First-principles data

1. an N dangling bond (backed by two Si) near the interface of nitrided SiO2 on Si0.75Ge0.25(110) strained to Si, 0.3 Å into the amorphous SiO2 from interface 2, total charge 0, reaction: N• + H2 → N-H + H: r2SCAN (remark: one path at one site in one model; the released atom ends up bonded, not free; not checked against measurements) reverse barrier 1.49 eV